tetragonal barium yttrium tantalate (100) surface, 8.9 Å slab by r²SCAN -> conduction band minimum below the vacuum level 1.8 eV
Mg2Pd3Sn (space group P-3m1), (10-10) surface, 3.9 Å film by PBEsol (remark: doubtful) -> density of states within about 0.2 eV of the Fermi energy 0.340 states/eV per atom
NiRu7Si12 (space group C222) by r²SCAN -> density of states within about 0.4 eV of the Fermi energy 0.319 states/eV per atom
Bi3SbSeTe5 (space group Cm) by r²SCAN50 -> computed largest gap near EF 2.407 eV, computed gap between the highest occupied and lowest unoccupied levels 2.407 eV